Ga₃B₃N₅Sb in P3m1 | SevenNet-l3i5 (machine-learned potential) (remark: doubtful: it includes the strain energy of another functional's geometry) | formation energy: -0.30 eV per atom
ZnSiS₃, two-dimensional (2D) nanosheet | DFT-PBE (remark: doubtful: it includes the strain energy of another functional's geometry) | formation energy: -0.40 eV per atom
Sc₂AgTiN₄ in P-6m2 | DFT-PBEsol | formation energy: -1.16 eV per atom
wurtzite GaP in P63mc | DFT-PBEsol | formation energy: -0.40 eV per atom; vs experiment: GaP (zincblende, F-43m): formation enthalpy -100.2 kJ/mol (298 K)
Cd2ZrTiO6 in P4/mmm | MACE-MPA-0 (machine-learned potential) | formation energy: -2.22 eV per atom
NbSi₄C₅ in Imm2 | MACE-MPA-0 (machine-learned potential) | formation energy: -0.08 eV per atom
TiZrC₂ in P4/mmm | DFT-PBEsol | formation energy: -0.83 eV per atom
Rb₂SnI₆ (rubidium hexaiodostannate) in Fm-3m | DFT-PBE | formation energy: -1.01 eV per atom
HfSiC₂ in P6₃mc | TPSS (remark: doubtful: it includes the strain energy of another functional's geometry) | formation energy: -0.14 eV per atom
Ge₃Cd₃STe₅ in Pmmm | DFT (r2SCAN) (remark: doubtful: it includes the strain energy of another functional's geometry) | formation energy: -0.22 eV per atom
NaAgCl₂ in P3m1 | DFT (LDA) | formation energy: -1.27 eV per atom
Li₂Ag₄O₃ in P-3m1 | r2SCAN+D3(BJ) (remark: doubtful: it includes the strain energy of another functional's geometry) | formation energy: -0.59 eV per atom